DFT results

rev-vdW-DF2 run on MoCl4 (g) + 2 HCOOH (g) = Mo (s) + 2 CO2 (g) + 4 HCl (g) (remark: this method missed its lab check, putting depositions too far uphill) finished: electronic reaction energy ΔEr = 0.50 eV, reaction free energy at 200 °C with each gas at 1 bar = -1.50 eV, reaction free energy at 300 °C with each gas at 1 bar = -1.84 eV, reaction free energy at 400 °C with each gas at 1 bar = -2.19 eV
optB88-vdW//rev-vdW-DF2 run on reaction Rh(hfac)(CO)2(g) + 5/4 O2(g) → Rh(s) + CF3CHO(g) + 3/2 CF2O(g) + 1/2 CO2(g) + 3 CO(g), hfac: hexafluoroacetylacetonate (remark: this method missed its lab check, putting depositions too far uphill) finished: electronic reaction energy ΔEr = -2.01 eV, reaction free energy at 200 °C with each gas at 1 bar = -5.20 eV, reaction free energy at 300 °C with each gas at 1 bar = -5.80 eV, reaction free energy at 400 °C with each gas at 1 bar = -6.40 eV
optB88-vdW//rev-vdW-DF2 run on reaction 1/2 [IrCl3]2(g) + 3/2 SiH4(g) → Ir(s) + 3/2 SiCl2(g) + 3 H2(g) (remark: this method missed its lab check, putting depositions too far uphill) finished: electronic reaction energy ΔEr = -2.06 eV, reaction free energy at 200 °C with each gas at 1 bar = -3.77 eV, reaction free energy at 300 °C with each gas at 1 bar = -4.09 eV, reaction free energy at 400 °C with each gas at 1 bar = -4.42 eV
rev-vdW-DF2 run on reaction Ru(cod)(CO)3(g) + 8 O2(g) → Ru(s) + 8 CO2(g) + 3 CO(g) + 6 H2(g), cod: 1,5-cyclooctadiene (remark: this method missed its lab check, putting depositions too far uphill) finished: electronic reaction energy ΔEr = -28.56 eV, reaction free energy at 200 °C with each gas at 1 bar = -34.54 eV, reaction free energy at 300 °C with each gas at 1 bar = -35.55 eV, reaction free energy at 400 °C with each gas at 1 bar = -36.59 eV